L12 Fe3Ni (space group Pm-3m), (111) surface, 6.0 Å film / PBEsol / work function Φ: 5.08 eV
GeSi₂ (space group P1), point defect Co(Si) (site 2 of 8), 1 out of 16 / PBE (remark: doubtful) / net μ_spin per cell: 0.103 Bohr magnetons / maximum atom-resolved spin moment: 0.068 Bohr magnetons